Mo$_2$S$_2$SeTe, ultrathin sheet, +2.4% biaxial strain in its plane by GW (G0W0 from r2SCAN) => share of 589 nm light that the free film absorbs 5.314 %, share of 193 nm light that the free film absorbs 15.17 %